Simulation summary

non-crystalline In–Ga–Zn oxide with [In]:[Ga]:[Zn] = 2:1:3, Zn atom (bonded to 4 O; to 5 O without the defect; 2.52 Å from the defect) at an O vacancy (charge 0; the missing O was bonded to 2 In, 1 Ga and 1 Zn; nearest metals In at 2.3 Å, In at 2.4 Å, Zn at 2.5 Å, Ga at 3.0 Å and Zn at 3.2 Å)
functional: r2SCAN meta-GGA
remark: such values missed their lab check; a learned potential made the glass
C_Q (e²qQ/h) of ⁶⁷Zn: -28.6 MHz
ηQ: 0.84

vacuum-separated HfO2 (101) slab containing 8 cation planes and constructed from the non-centrosymmetric orthorhombic structure (space group Pca2_1), polar axis c, with 3 × (O added as a peroxide) on each face per 36 Å² cell
functional: one-shot HSE06 on r2SCAN+rVV10 orbitals and geometries
remark: not checked against measurements; the k-mesh can miss a band edge
electron affinity χ of the positively poled surface, referenced to the bulk conduction band minimum: 1.79 eV

a-GaZnO (Ga:Zn = 1:1), O atom (bonded to 1 Ga and 2 Zn; 3.68 Å from the defect) at interstitial H (charge -1; as a hydroxyl; nearest metals Zn at 2.4 Å, Zn at 2.4 Å, Zn at 2.5 Å, Zn at 2.6 Å and Ga at 2.7 Å)
functional: r2SCAN meta-GGA
remark: such values missed their lab check; a learned potential made the glass; metals trap two of the electrons; includes a lasting rearrangement of the glass
¹⁷O quadrupole coupling constant (C_Q): 4.04 MHz
ηQ: 0.61

non-crystalline In–Ga–Zn oxide with [In]:[Ga]:[Zn] = 4:2:3, O atom (bonded to 2 Ga and 1 Zn; 2.80 Å from the defect) at interstitial H (charge -1; as H on metal; nearest metals Zn at 1.6 Å, In at 2.0 Å, Zn at 2.7 Å, Zn at 2.8 Å and Zn at 3.1 Å)
functional: r2SCAN meta-GGA
remark: not checked against measurements; a learned potential made the glass; usually not the lowest form at this charge; includes a lasting rearrangement of the glass; without the cell's charged background, about 0.2 eV higher per unit of positive charge; with the core hole its sign may differ
O 1s BE shift (initial state only) vs. mean O BE of the defect-free film: 0.13 eV
O 1s binding energy shift in the initial-state approximation, relative to the same atom without the defect: 0.08 eV

non-crystalline In–Ga–Zn oxide with [In]:[Ga]:[Zn] = 1:2:1, O atom (neighbours Ga at 1.83 Å (which has 4 O), Ga at 1.90 Å (5 O), Zn at 1.92 Å (4 O)), defect-free, quenched sample 5, 1 eV broadening, energy scale calibrated to ZnO's measured peak
functional: LAK with a full core hole on r2SCAN geometries
remark: such values missed their lab check; a learned potential made the glass
O K-edge onset energy (σ = 0.25 Mb): 532.39 eV
E_centroid (O K-edge XAS, 528–548 eV): 538.93 eV
oxygen K-edge absorption peak energy (1st of 3 peaks): 534.3 eV
photon energy of O K-edge absorption peak 2 of 3: 538.3 eV
energy of the 3rd of 3 absorption maxima at the oxygen K edge: 545.8 eV

bare m-ZrO2(001) surface, surface Zr atom (bonded to 5 O, and to S of the adsorbate; 0.8 Å below the adsorbate-free surface's top heavy atom) beside reacted EtSH (split into C2H5S (on Zr) and H (on O)), coverage 0.93 per nm²
functional: r2SCAN ΔSCF on r2SCAN+rVV10 geometries
remark: its lab check passed, but had no case like this; the surface is metastable, as it has a lower form; other products may be lower; less sure for a transition metal in a compound
Zr 3d5/2 relative binding energy (substrate line set to zero): -0.22 eV
initial-state contribution to the substrate-referenced zirconium 3d5/2 binding-energy shift: -0.19 eV
final-state component of the Zr 3d5/2 CLS (referenced to the substrate line): -0.03 eV

free-standing wz-ZnO(0001) (bulk space group P6_3mc, thickness of 7 cation layers), 2×2 cell, with 2 × (OH⁻ added on the positive face and H⁺ added on the negative face), doped with 1 Ga for Zn and 1 N for O per 36 Å² cell, dopants in the middle layers
functional: r2SCAN+rVV10
remark: not checked against measurements
mean Δ bond vector, doped vs undoped, cation layer 7 from the positive end of the polarization: 0.01 Å

MgO (space group Fm-3m), Ga on Mg's site next to Ga on Mg's site, charge -1, spin 1/2, about C2h symmetry, nucleus: Mg with 6 O at 2.01 to 2.12 Å, 4.45 Å from the atom with the most spin, mean of 2 alike
functional: r2SCAN on HSE06 geometries
remark: this charge is never the stable one; the isotropic part lacks core polarization
²⁵Mg Fermi contact term a_iso: -2.65 MHz
²⁵Mg axial hyperfine parameter b (A∥ = a + 2b): -0.26 MHz

non-crystalline In–Ga–Zn oxide with [In]:[Ga]:[Zn] = 4:1:1, O atom (bonded to 3 In; 3.65 Å from the defect) at an O vacancy (charge +2; the missing O was bonded to 4 In; nearest metals In at 2.0 Å, In at 2.6 Å, In at 2.6 Å, In at 2.7 Å and In at 3.6 Å)
functional: HSE06 on r2SCAN geometries
remark: such values missed their lab check; a learned potential made the glass; includes a lasting rearrangement of the glass
¹⁷O quadrupole coupling constant (C_Q): 4.46 MHz

aqueous cleavage of the Si-O bond of Si(OH)2-O in the ring Si(OH)2O(SiH2O)3 (a cluster model of SiO2) by two HF, 3 further explicit waters, etchant at 1 mol/L, its parts already together, associative path
functional: PBE0-D3(BJ)/SMD//B3LYP-D4
remark: this method missed its lab check
Gibbs free energy of activation ΔG‡ at 25 °C for the greatest climb from the reactants or any previously reached minimum: 59.9 kJ mol⁻¹
log10 of the reaction rate per bond in 1/s from the Eyring equation at 25 °C with the preassociated etchant complex at 1 M: 2.3

bare Mo(110), C atom (bonded to 3 H and N; one of 6 alike) of intact adsorbed Al(NMe2)3, coverage 0.89 per nm²
functional: PBEsol ΔSCF on r2SCAN+rVV10 geometries
remark: not checked against measurements
core-level C 1s binding-energy shift (relative to C bonded to 3 H and N in gaseous Al(NMe2)3, after adding the adsorbate-free surface's work function): -0.74 eV

hydroxylated α-Al2O3(0001), with 15.3 bridging OH per nm², band of the C-O stretch of CO bonded to Ru (the lower in wavenumber of 2 such; one mode per cell) at the reacting site after the step Ru(chd)(CO)3 → Ru(chd)(CO)2* + CO (chd = 1,3-cyclohexadiene), 1.4 nm² cell
functional: DFT (PBEsol)
remark: not checked against measurements; the product may have lower forms
per-cell infrared absorption intensity for light polarized normal to the surface: 11 km/mol

Pd2Si (space group P-62m, hexagonal), Ta_Si, the lowest of the inequivalent sites, rich limits set by the pure elements or spontaneous vacancies, ignoring other compounds
functional: optB86b-vdW on r2SCAN geometries
remark: not checked against measurements
heat of solution of bulk tantalum at the Pd-rich limit: -0.29 eV
heat of solution of bulk tantalum at the Si-rich limit: 1.73 eV

Ta3N5 glass, reaction Ta-N + CH3OH → Ta-OCH3 + H-N of one molecule with one Ta-N bond, at one 1.98 Å bond picked for a low transition state, with the attacked Ta bonded to 5 N, and the leaving N to 3 Ta at angles of 95° and 159° to the bond
functional: r2SCAN on r2SCAN+rVV10 geometries
remark: not checked against measurements; a learned potential made the glass; other bonds change too; the search is unsure in glasses with a metal
energy of the pre-reaction complex relative to the gas-phase molecule and the bare glass: 1.12 eV

N3≡Ga• + NH2 near the polar-face SiO2/Al0.25Ga0.75N interface, 0.6 Å into the Al0.25Ga0.75N from interface 1, the metal face, (0001), of Al0.25Ga0.75N against SiO2
functional: HISS
remark: one site in one model; the site was built around H, so may be tight; a lower structure may be missing; its depth differs with its charge; not checked against measurements
NH2 binding energy (positive = bound) vs. the free radical, charge state +1 before and after: 1.23 eV

reaction CH3CH2OH* → CH2CH2OH* + H* on Ru(0001) precovered with 1.3 DMPD per nm², 1.59 nm² cell, dmpd: 2,4-dimethylpentadienyl
functional: RPBE//rev-vdW-DF2
remark: any barrier to entering the layer is left out
transition-state energy referenced to the vapour-phase reactant: 1.11 eV